Simulation summary

[ωB97M-V//ωB97X-D3(BJ)] gas-phase dissociative ionization e⁻ + tBu-amd → CH3C(N)NC(CH3)3 + tBu⁺ + 2 e⁻, parent molecule: the neutral radical of the N,N'-di-tert-butylacetamidinato ligand (remark: not checked against measurements): thermochemical threshold Eth(0 K) = 9.45 eV